Simulation summary

A nitrogen atom occupying an oxygen lattice site (NO) (next to 2 In and 1 Sc) in K2ScInO4 (No. 10) (1-in-16 replacement) was studied in r2SCAN+rVV10, where its total magnetic moment per cell equals 1 μ_B and its highest spin moment of any atom equals 0.726 μ_B. Within r2SCAN+rVV10, a cadmium atom occupying a vanadium lattice site (Cd_V) in ilmenite-type CuVO3 (No. 148) (1-in-8 replacement) is found to have a total magnetic moment per cell of 3 μ_B and a highest spin moment of any atom of 0.482 μ_B.